Calculated properties

Q: What does HSE06 on r2SCAN geometries give for a Zn atom (bonded to 4 O; 3.47 Å from the defect) at an O vacancy holding two H (charge 0; as two H on metals; the missing O was bonded to 2 In, 1 Ga and 1 Zn; nearest metals Zn at 2.0 Å, Ga at 2.4 Å, In at 2.5 Å, In at 2.5 Å and Ga at 3.3 Å) in low-density amorphous structure of InGaZnO4 at 4.75 grams per cubic centimetre (remark: such values missed their lab check; a learned potential made the glass)?
A: The ⁶⁷Zn C_Q is -18.5 MHz.